Calculated properties

| crystal | system | method | remark | segregation energy from layer 9 to the surface layer, negative if favorable [eV] | segregation energy from layer 9 to layer 2, negative if favorable [eV] | third-layer segregation energy between the dimer rows, referenced to the ninth layer, negative if favourable [eV] | segregation energy from layer 9 to layer 3 (beneath a dimer row), negative if favorable [eV] | segregation energy from the ninth to the fourth atomic layer (between the dimer rows), negative if favourable [eV] | E_seg(9→4), site below a dimer row, negative = favourable [eV] |
|---|---|---|---|---|---|---|---|---|---|
| clean strained-Ge (001) surface (2×1, −3.0% in-plane strain) | neutral Si atom on Ge's site, lateral cell area of 1.20 nm² | RPBE//r2SCAN+rVV10 | r2SCAN+rVV10 missed its lab check | 0.23 | 0.02 | 0.02 | -0.03 | 0.04 | -0.02 |